Computed values

reaction 0.6071 Mo5Si3(s) + SiH3N(CH3)2(g) → 1.036 MoSi2(s) + 1/4 Si3N4(s) + 2 MoC(s) + 9/2 H2(g) by rev-vdW-DF2 (remark: not checked against measurements) → electronic energy of reaction -1.51 eV, ΔG at 200 °C with each gas at 1 bar -3.78 eV, ΔG at 300 °C with each gas at 1 bar -4.09 eV, ΔG at 400 °C with each gas at 1 bar -4.43 eV
reaction cyclo[C(CH)CCCHCH]* → cyclo[CCCCHCH]* + CH* on Al-terminated D023-ZrAl3(110) by harmonic transition-state theory on r²SCAN+rVV10//rev-vdW-DF2 (remark: the same calculation in rev-vdW-DF2 missed its lab check on barriers) → decadic logarithm of the forward rate coefficient in s⁻¹ at 200 °C -5.0, decadic logarithm of the forward rate coefficient in s⁻¹ at 300 °C -1.8, decadic logarithm of the forward rate coefficient in s⁻¹ at 400 °C 0.4, log10 of the backward rate constant in site⁻¹ s⁻¹ at 300 °C and unit coverages 1.1
HZO (space group Pc), O–Si complex (O_i–Si_Hf), polar orthorhombic phase, Hf and Zr in alternate (001) planes, charge -1, spin 1/2, about C1 symmetry, nucleus: Hf with 7 O at 2.04 to 2.22 Å, 3.42 Å from the atom with the most spin by DD-PBE0 on HSE06 geometries (remark: this charge is never the stable one; the isotropic part lacks core polarization) → isotropic component of the ¹⁷⁷Hf hyperfine tensor -8.92 MHz, ¹⁷⁷Hf anisotropic hyperfine parameter b (A∥ = a + 2b) 1.22 MHz
Cu(111) (clean surface), surface Cu atom (bonded to 9 Cu, and to W of the adsorbate; 0.1 Å below the adsorbate-free surface's top heavy atom) beside the adsorbed product of the step WCl4* → WCl3* + Cl* (earlier: WCl5 dissociates at its bond to Cl), coverage 1.14 per nm² by r²SCAN+rVV10 (remark: the product may have lower forms) → smallest bond length d(Cu–Cu) 2.44 Å, d_max(Cu–Cu) 2.54 Å, surface–adsorbate Cu–W bond length 2.44 Å
the transition state of the gas-phase oxidative addition Rh(CH2CHCH2)(CO)2 + H2S → RhH(CH2CHCH2)(SH)(CO)2, singlet path by ωB97X-D3(BJ) → bond-breaking S···H distance 1.72 Å, Mayer bond order of the breaking S–H bond 0.40, distance between the Rh and S atoms of the bond being made 2.43 Å, Mayer bond order of the developing rhodium–sulfur bond 0.67, distance between the Rh and H atoms of the bond being made 1.62 Å, Mayer bond order of the developing rhodium–hydrogen bond 0.54
Rh adatom at a close-packed Pt(100) step by transition-state theory on RPBE with r²SCAN+rVV10's prefactor (remark: the same calculation in r2SCAN+rVV10 missed its lab check on barriers; functionals disagree on its spin) → adatom jump rate per path on the terrace at 25 °C 3.5e-05 s⁻¹, adatom jump rate per path on the terrace at 100 °C 0.090 s⁻¹, adatom jump rate per path on the terrace at 250 °C 680 s⁻¹, adatom jump rate per path on the terrace at 400 °C 97000 s⁻¹
H-terminated Ge(111) (one H per surface Ge atom), etch step (*Ge)SiHF2 → *GeF + SiHF(g) (SiHF leaving), 1.25 nm² cell by HSE06-D3(BJ)//r²SCAN+rVV10 with a ωB97M-V cluster correction (remark: r2SCAN+rVV10 missed its lab check on barriers; the products lie above the transition state; the saddle covers only part of the step; the saddle may be that of another motion) → activation energy Ea 2.71 eV, maximum energy increase from any state to any later state along the reaction path, counting desorption 3.44 eV
clean β-Ga2O3(010) surface, etch step (*F)(*O)2(*OH)GaF2 → the surface without it + GaF3(g) (GaF3 leaving; once the site has reacted with 3 HF), 1.37 nm² cell by r²SCAN+rVV10 (remark: the surface is metastable, as it has a lower form) → vacuum-referenced highest occupied eigenvalue of the slab prior to the step -6.68 eV, pre-reaction lowest unoccupied energy level of the slab with respect to vacuum -4.79 eV
densified form of amorphous SiO2, reaction Si-O + NH3 → Si-NH2 + H-O of one molecule with one Si-O bond, at one 1.62 Å bond picked as typical, with the attacked Si bonded to 4 O, and the leaving O to 2 Si at an angle of 125° to the bond by r²SCAN on r²SCAN+rVV10 geometries (remark: not checked against measurements; the glass is a bond-switching model; other bonds change too) → energy of the molecular precursor state relative to the gas-phase molecule plus the empty glass 1.15 eV
Zn_5 cluster on the clean MgO(100) surface, lowest form found, unreacted with the surface by DFT (PBEsol) (remark: the same calculation in r2SCAN+rVV10 missed its lab check; a larger cell may hold a lower, longer shape) → binding energy per atom relative to isolated adatoms (positive = bound) 0.36 eV, E_(N−1) + E1 − EN (adsorbed clusters and isolated adatom) 0.35 eV, energy per atom relative to the bulk metal 1.03 eV, E_bind per atom, free-atom reference (positive = stable) 0.55 eV, fragmentation energy into adsorbed clusters of 3 and 2 atoms 1.00 eV
gas-phase reaction of MeCpPtMe3 with SiCl4 to give MeCpPtMe2Cl and SiCl3CH3 by PBE0-D3(BJ)//ωB97X-D3(BJ) (remark: not checked against measurements) → ΔH of reaction at 298 K -8.3 kJ/mol
reaction Rh(C2H4)2(acac)* → Rh(C2H4)(acac)* + C2H4* on Rh(111) precovered with 15.9 Zn per nm², 1.57 nm² cell, acac: acetylacetonate by optB88-vdW//rev-vdW-DF2 (remark: the same calculation in rev-vdW-DF2 missed its lab check on clean surfaces' barriers; it binds differently on the clean surface; the clean surface's value is doubtful) → TS energy shift, covered minus clean surface, gas-referenced 1.70 eV
orthorhombic Hf0.5Zr0.5O2(100) film on an amorphous SiO2 substrate, added F atom (bonded to 1 Hf at 2.11 Å and 1 Zr at 2.16 Å with an angle of 125°; 0.7 Å into the orthorhombic Hf0.5Zr0.5O2 from the interface) at an O vacancy with added F (charge -1; 0.7 Å into the orthorhombic Hf0.5Zr0.5O2 from the interface) in a stack by PBEsol ΔSCF on HSE06 geometries (remark: atoms' shifts narrowly missed their lab check; one small model of the interface; the alloy is an ordered stand-in) → core-level F 1s binding energy (from the valence band maximum of orthorhombic Hf0.5Zr0.5O2, calibrated to one measured line) 682.96 eV
wurtzite aluminum nitride, substitutional Na on the Al site (Na_Al), charge +2, spin 1, about C3v symmetry, nucleus: N with 3 Al at 1.89 to 1.92 Å and 1 Na at 2.21 Å, with the most spin, mean of 3 alike by r²SCAN on HSE06 geometries (remark: the ground state is unsure; may be spin-contaminated; in a test radical the isotropic part was over 25% off the all-electron value) → isotropic ¹⁴N hfcc 20.7 MHz, ¹⁴N anisotropic hyperfine constant b (A∥ = a + 2b) 17.5 MHz
TaAl3 (space group I4/mmm), D022 structure, in shear on (001) along [010], other stresses relaxed by DFT (PBEsol) (remark: not checked against measurements; in r2SCAN an instability sets in before the peak) → shear strain (engineering) at peak stress 28 %
ferroelectric Pca2_1 HfO2(111) film sandwiched between Ru(0001) electrodes under short-circuit conditions, 8 cation planes thick, hcp Ru strained to fit the film, abrupt single-domain model, polarization counted from cubic fluorite by TASK on r²SCAN+rVV10 geometries (remark: the same calculation in HSE06 missed its lab check) → electron Schottky barrier height with polarization pointing away from the interface 2.59 eV, electron Schottky barrier height with polarization pointing toward the interface 2.86 eV, Schottky barrier for holes ΦBp (P away from the contact) 3.23 eV, depth of the valence-band maximum below the electrode Fermi level (P toward the interface) 2.96 eV